{"compound": "Cr₂NbSe₆", "space_group": "C2/m", "method": "r²SCAN+rVV10", "N(E) within ~0.4 eV of E_F [states/eV per atom]": 0.359, "spin polarisation near the Fermi level [%]": 43.03, "maximum site-projected spin moment [Bohr magnetons]": 2.961}
{"compound": "hexagonal zirconium monoxide", "method": "PBEsol", "N(E) within ~0.4 eV of E_F [states/eV per atom]": 0.109}
{"compound": "Co₂Ru₇Mo", "space_group": "Cm", "system": "neutral vacant ruthenium site (Va_{Ru}) (site 7 of 7), supercell size: 30 atoms", "method": "PBEsol", "N(E) within ~0.4 eV of E_F [states/eV per atom]": 1.073}
{"compound": "SnGe₅", "space_group": "Pmm2", "system": "neutral vacant germanium site (Va_{Ge}) (site 7 of 7), supercell size: 24 atoms", "method": "vdW-DF3-opt1", "N(E) within ~0.4 eV of E_F [states/eV per atom]": 0.290}
{"compound": "InZn₄Ag", "space_group": "F4̄3m", "method": "HSEsol", "remark": "doubtful", "N(E) within ~0.4 eV of E_F [states/eV per atom]": 0.301}
{"compound": "WC-type molybdenum monocarbide", "system": "molybdenum-site indium (In_{Mo}), 1 out of 18", "method": "r²SCAN", "N(E) within ~0.4 eV of E_F [states/eV per atom]": 0.275}
{"compound": "ZnAu₄Sr₂Si₃", "space_group": "C222", "system": "silicon-site aluminum (Al_{Si}) (5-fold site), 1 out of 9", "method": "SOGGA11", "N(E) within ~0.4 eV of E_F [states/eV per atom]": 0.390}
{"compound": "ScNbRuRh", "space_group": "F-43m", "system": "neutral Sc-on-Ru antisite, 32-atom cell", "method": "HSE12s", "N(E) within ~0.4 eV of E_F [states/eV per atom]": 0.721}